Simulation summary

magnesium tetrafluoroborate (Mg(BF4)2) (C2/m)
functional: r²SCAN+rVV10
rms displacement along one axis at 298 K (Mg): 0.103 Å
rms displacement along one axis at 298 K (B): 0.107 Å
rms displacement along one axis at 298 K (F): 0.146 Å

AsSeS (C2/m), holes
functional: HSE06+SOC
Seebeck coefficient at 300 K (doping 1e+18 per cm³): 600 μV/K
Seebeck coefficient at 300 K (doping 1e+19 per cm³): 404 μV/K
Seebeck coefficient at 300 K (doping 1e+20 per cm³): 219 μV/K
Seebeck coefficient at 300 K (doping 1e+21 per cm³): 83 μV/K

thallium tantalum selenide (Tl3TaSe4) (I-43m), holes
functional: HSE06+SOC
Seebeck coefficient at 300 K (doping 1e+18 per cm³): 657 μV/K
Seebeck coefficient at 300 K (doping 1e+19 per cm³): 459 μV/K
Seebeck coefficient at 300 K (doping 1e+20 per cm³): 264 μV/K
Seebeck coefficient at 300 K (doping 1e+21 per cm³): 95 μV/K

CdInSbS (R3m), at 300 K
functional: r²SCAN+rVV10
median free path (heat carriers): 130 nm
median speed (heat carriers): 1.8 km/s
median lifetime (heat carriers): 61 ps

NiTaO4 (I4_1md), calculated at 300 K
functional: r²SCAN+U
lattice thermal conductivity (a): 7.6 W/(m K)
lattice thermal conductivity (b): 7.6 W/(m K)
lattice thermal conductivity (c): 9.9 W/(m K)

Ba2LaRuO6 (C2/m)
functional: r²SCAN
highest phonon frequency: 744 cm-1
mean phonon frequency: 270 cm-1
Debye temperature of the mean phonon frequency: 518 K
widest phonon gap: 114 cm-1
zero point energy: 50.2 meV/atom
isochoric specific heat at 298 K: 0.343 J/(g K)

SrAg2O3 (Pmmn)
functional: r²SCAN
formation energy: -1.13 eV/atom

trirutile cobalt tantalate
functional: r²SCAN+U
remark: without LO-TO splitting
highest zone-center phonon frequency: 888 cm-1